{"compound": "gaseous CMe2", "system": "name: dimethylcarbon", "method": "r2SCAN-D4//ωB97X-D3(BJ)", "remark": "this method's mean absolute error is over its lab check's limit; a ground state's spin is unsure", "adiabatic electron affinity [eV]": 0.54}
{"compound": "clean Cu(100)", "system": "etch step CF4(g) → CF3 (on 1 Cu) + F (on 2 Cu) (CF4 breaking its C-F bond), simulation cell with a 1.01 nm² cross-section parallel to the surface", "method": "r2SCAN+rVV10", "remark": "not checked against measurements", "activation barrier (from the adsorbed state) [eV]": 1.67, "transition-state energy (relative to the separated reactants) [eV]": 1.45, "reverse barrier [eV]": 1.97, "overall barrier (largest rise from any state to a later one) [eV]": 1.67}
{"compound": "C at the Σ7 (321)[-111] symmetric tilt grain boundary in fcc Rh", "system": "most stable site, one solute atom per 0.81 nm²", "method": "r2SCAN", "shortest C-Rh distance from the solute [Å]": 1.95, "Bader charge of the C solute [e]": -0.52, "Voronoi volume of the C solute [Å³]": 9.6}
{"compound": "hafnium monosilicide", "space_group": "Pnma", "system": "Cᵢ", "method": "LAK + defect scattering theory", "remark": "not checked against measurements; only the initial slope, as a whole at.% may add far less; spin-orbit coupling would change it", "residual resistivity in the dilute limit (averaged over directions) [μΩ cm per at.%]": 65.1}
{"compound": "CN adsorbed on Si-terminated tetragonal MoSi₂(112)", "system": "1.24 nm² of surface per periodic cell", "method": "rev-vdW-DF2", "remark": "not checked against measurements; the surface itself rearranges", "mean formation energy per adsorbate (8.1 per nm², against CH4(g), NH3(g) and H2(g)) [eV]": 2.72, "mean formation energy per adsorbate (9.7 per nm², against CH4(g), NH3(g) and H2(g)) [eV]": 2.77}
{"compound": "BN", "space_group": "F-43m", "system": "Zn on B's site, charge -1, no free-carrier scattering, 1e20 defects/cm³, 300 K, relaxation-time approximation", "method": "HSE06 (partly with r2SCAN force constants) + T-matrix and Boltzmann transport", "remark": "the same calculation in r2SCAN missed its lab check on dopants that give free carriers; the defect's scattering is probably a little low", "phonon frequency (below which 50% of the heat is carried) [THz]": 11, "phonon mean free path (below which 50% of the heat is carried) [nm]": 96}
{"compound": "clean Ir(111)", "system": "reaction N2H4 → NH2* + NH2* (dissociative adsorption), cell cross-section 1.02 nm² parallel to the surface", "method": "r2SCAN+rVV10", "remark": "this method missed its lab check on barriers", "activation barrier (from the adsorbed state) [eV]": 0.35, "transition-state energy (relative to the separated reactants) [eV]": -1.50, "reverse barrier [eV]": 0.41}
{"compound": "single Sb atom on freestanding pristine graphene", "method": "RPBE on r2SCAN+rVV10 geometries", "remark": "not checked against measurements; assumes that the spin changes freely", "barrier to pass through the sheet from where it lands [eV]": 11.28}
{"compound": "wurtzite CoO(0001) with 5.7 bridging OH per nm² (a model of cobalt's native oxide) versus amorphous SiO2 with 4.1 OH per nm²", "system": "initial uptake of tricarbonyl(trimethylenemethane)ruthenium after the inhibitor acetylacetone (enol) (100 Pa; a layer with a one-molecule gap in each cell wherever it stays), gas-phase precursor at a pressure of 10 Pa", "method": "transition-state theory on optB88-vdW//r2SCAN+rVV10 (no better than guessing on published processes)", "remark": "r2SCAN+rVV10 missed its lab check on sticking probabilities; first steps on ideal surfaces, not a film's selectivity; one patch of a glass that a learned potential made; the limits are for a further step that takes 1 s or no time; the reference surface relaxed to a lower form; the slab has a lower form; this approach missed its lab check on selectivity; this method nearly closes the oxide's gap; uptake on oxidised Co may be too high", "lower limit of log10 of the uptake rate on oxidised Co over that on SiO2 (250 °C)": -1.1, "lower limit of log10 of the uptake rate on oxidised Co over that on SiO2 (350 °C)": -0.3, "upper limit of log10 of the uptake rate on oxidised Co over that on SiO2 (250 °C)": 1.1, "upper limit of log10 of the uptake rate on oxidised Co over that on SiO2 (350 °C)": 3.6}
{"compound": "F on O's site in amorphous Ga-Zn oxide (Ga:Zn = 5:1)", "system": "at an O site originally bonded to Ga at 1.83 Å, Ga at 1.84 Å, Ga at 1.92 Å", "method": "HSE06 (relaxed in HSE06)", "remark": "a learned potential made the glass; not checked against measurements; one site in one model", "reaction energy of filling the O vacancy (negative if favourable) (from ½F2, charge 0 when empty and +1 when filled, Fermi level at the conduction band minimum) [eV]": -2.41, "reaction energy of filling the O vacancy (negative if favourable) (from ½F2, charge +2 when empty and +1 when filled, Fermi level at the conduction band minimum) [eV]": -4.98}
{"compound": "clean W(110)", "system": "reaction Ru(tmm)(CO)3 → Ru(tmm)(CO)2* + CO* (Ru(tmm)(CO)3 = tricarbonyl(trimethylenemethane)ruthenium) at a full inhibitor layer of butanal (bound by butanal → C4H7O* + ½ H2; 4.0 per nm²), at a gas pressure of 10 Pa, in a 1.48 nm² simulation cell", "method": "transition-state theory on optB88-vdW//r2SCAN+rVV10", "remark": "not checked against measurements; the inhibitors move aside, over an unknown barrier; the product can fall back, so it assumes a further step that takes 1 s; with estimated vibrations", "log10 of the net rate per site in s⁻¹, ignoring competing reactions (150 °C)": -13.1, "log10 of the net rate per site in s⁻¹, ignoring competing reactions (250 °C)": -13.7, "log10 of the net rate per site in s⁻¹, ignoring competing reactions (350 °C)": -14.2}
{"compound": "purple gold (AuAl₂)", "method": "r2SCAN + spin-orbit coupling", "remark": "not checked against measurements", "squared Drude plasma energy [eV²]": 50.0}
{"compound": "reaction MoCpCl2* → MoCl2* + (Cp)* on Mo(110)", "method": "harmonic transition-state theory on RPBE//rev-vdW-DF2", "remark": "only an estimate, as no saddle converged", "log10 of the forward rate constant in s⁻¹ (200 °C)": 1.1, "log10 of the forward rate constant in s⁻¹ (300 °C)": 3.0, "log10 of the forward rate constant in s⁻¹ (400 °C)": 4.3, "log10 of the backward rate constant in s⁻¹ (300 °C, per site at unit coverages)": -0.5}
{"compound": "gas-phase dissociative electron attachment e⁻ + SiMe2(NHSiMe3) → SiMe2⁻ + NHSiMe3", "method": "B2GP-PLYP-D3(BJ)//ωB97X-D3(BJ)", "remark": "not checked against measurements", "thermochemical threshold energy at 0 K [eV]": 3.40}
{"compound": "hydroxylated (001)-oriented monoclinic HfO₂ surface with 7.6 × 10¹⁴ bridging OH/cm²", "system": "band of the O-H stretch of OH bonded to two Hf (4 modes per cell) at the reacting site before the step O-H* + HfCl4 → O-HfCl3* + HCl, cell covering 1.1 square nanometres", "method": "rev-vdW-DF2", "mean length of the stretching bonds [Å]": 0.971}
{"compound": "dangling bond on an O atom bonded to one Si, near the interface between SiO₂ and Si(001), model 3", "system": "5.4 Å inside amorphous SiO₂ from interface 1, E_F set at E_V of Si, exchange with H₂ molecules", "method": "r2SCAN", "remark": "one site in one model; not checked against measurements", "formation energy from the H-passivated site (charge -1) [eV]": 2.66}
{"compound": "CoSi2", "space_group": "Fm-3m", "system": "Ag migration by the interstitial mechanism", "method": "PBEsol on r2SCAN geometries", "remark": "not checked against measurements", "energy of the true interstitial above the lowest form, where it takes a host atom's site [eV]": 0.57}
{"compound": "melt-quenched amorphous InGaZnO₄ (quench rate 3 K/ps)", "system": "O atom (neighbours Ga at 1.86 Å (which has 3 O), In at 2.12 Å (6 O), In at 2.16 Å (6 O), In at 2.37 Å (6 O); 2.91 Å from the defect) at an O vacancy (charge +1; the missing O was bonded to 1 In, 1 Ga and 2 Zn; nearest metals Ga at 1.9 Å, Zn at 2.0 Å, Zn at 2.3 Å, In at 2.5 Å and Zn at 3.0 Å)", "method": "r2SCAN", "remark": "not checked against measurements; a learned potential made the glass; this form is never the stable one in HSE06", "isotropic ¹⁷O hyperfine coupling [MHz]": -47.3, "principal ¹⁷O hyperfine value (smallest in size) [MHz]": -36.7, "principal ¹⁷O hyperfine value (middle in size) [MHz]": -36.9, "principal ¹⁷O hyperfine value (largest in size) [MHz]": -68.3}
{"compound": "TaN", "space_group": "Fm-3m", "system": "in tension along [100], other stresses relaxed", "method": "RPBE", "remark": "the same calculation in r2SCAN missed its lab check; in r2SCAN the structure is unstable, or nearly so, even before it's strained; earlier instabilities weren't tested", "ideal tensile strength (first peak of the true stress) [GPa]": 22.5}
{"compound": "8-formula-unit perovskite SrTiO₃ cell containing 1 Y and 1 Ta in place of Ti atoms", "system": "0 K clamped monodomain response, lowest-energy atomic arrangement found, zero-stress geometry in P1, axes a_pc ≤ b_pc ≤ c_pc", "method": "PBEsol", "remark": "the same calculation in r2SCAN+rVV10 missed its lab check; the cell is polar, so this may be a frozen ferroelectric's response; omits the quantum motion that keeps real SrTiO3 non-polar", "mean static permittivity": 58.7, "static permittivity along a": 67.6, "static permittivity along b": 68.4, "static permittivity along c": 40.0}
{"compound": "Sc-doped SrTiO₃ perovskite with 1 Sc on Ti sites and 1 interstitial hydrogen per 8 f.u.", "system": "lowest-energy configuration found, zero stress, space group P1, pseudocubic axes with a ≤ b ≤ c", "method": "LDA", "remark": "not checked against measurements; the cell is polar, so this may be a frozen ferroelectric's response; omits the quantum motion that keeps real SrTiO3 non-polar; includes local shifts around the defects", "ionic polarization from formal charges [μC/cm²]": 8.2}
{"compound": "Al₂O₃/Al₀.₂₅Ga₀.₇₅N(0001) interface", "system": "O atom (bonded to 3 Al at 1.84 to 1.90 Å; 3.0 Å from the defect's centre; 5.3 Å into the amorphous Al2O3 from the interface at the Ga face (0001) of Al0.25Ga0.75N) at an O vacancy (charge 0; 4.8 Å into the amorphous Al2O3 from the interface at the Ga face (0001) of Al0.25Ga0.75N) in a stack", "method": "r2SCAN ΔSCF on HSE06 geometries", "remark": "atoms' shifts narrowly missed their lab check; one small model of the interface; the glass has partly ordered; atoms move off their sites", "core-level O 1s binding-energy shift (relative to the same atom without the defect) [eV]": -0.35}
{"compound": "B1 zirconium mononitride", "system": "Sn_{Zr}", "method": "r2SCAN", "remark": "not checked against measurements", "relaxation volume [Å³]": 2.6, "slope of the formation energy with tensile biaxial strain in the (001) plane [meV/%]": -67, "slope of the formation energy with tensile strain under uniaxial stress along [100] [meV/%]": -28}
{"compound": "beta-Ga2O3", "space_group": "C2/m", "system": "vanadium (V, which isn't a vacancy) on Ga's site, on the 4i site with 6 O neighbours at a mean 2.00 Å", "method": "r2SCAN with HSE06 band edges", "remark": "less sure for a partly filled d or f shell; the host's gap may be too narrow; this method missed its lab check", "transition level above valence band (+2/+1) [eV]": 1.43, "transition level below conduction band (+2/+1) [eV]": 2.76, "transition level above valence band (+1/0) [eV]": 2.71, "transition level below conduction band (+1/0) [eV]": 1.48}
{"compound": "monoclinic zirconium oxide", "system": "Hᵢ-Hᵢ complex, charge -1, spin 1/2, about C1 symmetry, nucleus: Zr with 7 O at 2.05 to 2.28 Å, 5.72 Å from the atom with the most spin", "method": "HSE06", "remark": "not checked against measurements; this charge is never the stable one", "quadrupole coupling eQVzz/h of ⁹¹Zr [MHz]": -23.9, "field-gradient asymmetry η": 0.15}
{"compound": "a-Al₂O₃ (7.2 F/nm²)", "system": "C atom (bonded to H and 2 C; one of 3 alike) of intact adsorbed pyridine, adsorbed at an areal density of 0.90/nm²", "method": "PBEsol ΔSCF on r2SCAN+rVV10 geometries", "remark": "not checked against measurements; one small patch, and a learned potential made the glass; the surface is metastable, as it has a lower form", "core-level C 1s binding-energy shift (relative to C bonded to H and 2 C in gaseous pyridine, 1.39 and 1.39 Å from its heavy neighbours) [eV]": 1.27}
{"compound": "reaction Mo(NH2)(Cp)* → Mo(Cp)* + NH2* on Mo/N-terminated β-Mo2N(001)", "method": "harmonic transition-state theory on r2SCAN+rVV10//rev-vdW-DF2", "remark": "the same calculation in rev-vdW-DF2 missed its lab check on barriers", "log10 of the forward rate constant in s⁻¹ (200 °C)": 2.5, "log10 of the forward rate constant in s⁻¹ (300 °C)": 4.4, "log10 of the forward rate constant in s⁻¹ (400 °C)": 5.7, "log10 of the backward rate constant in s⁻¹ (300 °C, per site at unit coverages)": 7.9}
{"compound": "second transition state in the aqueous cleavage of the B-N bond of B(OH)2-NHBH2 (a cluster model of boron nitride) by OH⁻", "system": "3 further explicit waters, etchant at 1 mol/L, associative path; at this point: B-N breaks and H transfer", "method": "B3LYP-D4/C-PCM", "B-N distance (bond to the leaving group) [Å]": 1.702, "magnitude of the imaginary frequency [cm-1]": 608}
{"compound": "La-substituted wurtzite AlN (8.33% cation-site substitution)", "system": "(0001) film, -1% epitaxial strain, one Al₄₄La₄N₄₈ SQS supercell, single-domain state", "method": "PBEsol", "remark": "not checked against measurements", "piezoelectric constant e33 [C/m²]": 1.42, "piezoelectric constant e31 [C/m²]": -0.67, "piezoelectric constant e15 [C/m²]": -0.54, "piezoelectric constant e31,f of a clamped film [C/m²]": -1.15}
{"compound": "gaseous ScCp2Cl", "method": "PBE0-D3(BJ)", "dipole moment [D]": 3.43, "HOMO energy [eV]": -6.55, "theoretical HOMO-LUMO gap [eV]": 4.78, "zero-point energy [kJ/mol]": 446.6, "standard entropy at 298 K [J/(mol K)]": 444}
{"compound": "GeH(GeH₃)₂-H oxidation at the Ge-H bond (Ge cluster model, oxidant: H₂O₂, solvent: water)", "system": "extra explicit H2O: 3, etchant: 1 mol/L, mechanism: one-step oxidation", "method": "ωB97M-V/SMD//B3LYP-D4", "remark": "this method missed its lab check; B3LYP-D4 and ωB97M-V disagree, so the saddle may be misplaced; probably too high, as this functional overestimates saddles with a long O-O bond; ωB97M-V's barriers for Ge and SiGe are far above those from measured etch rates", "gas-phase electronic part of the Gibbs energy barrier at 25 °C [kJ/mol]": 83.9, "continuum solvation part of the Gibbs energy barrier at 25 °C [kJ/mol]": 32.6, "zero-point part of the Gibbs energy barrier at 25 °C [kJ/mol]": -6.6, "thermal enthalpy part of the Gibbs energy barrier at 25 °C [kJ/mol]": 1.6, "entropic (-TΔS) part of the Gibbs energy barrier at 25 °C [kJ/mol]": 48.1}
{"compound": "zinc blende Si₀.₅Ge₀.₅", "system": "Znᵢ, atomically ordered alloy, global-minimum geometry for each charge state q", "method": "HSE06", "remark": "not checked against measurements", "isotropic principal value of the elastic dipole (positive if it expands the crystal) (charge +2, Fermi level at the valence band top) [eV]": 7.4}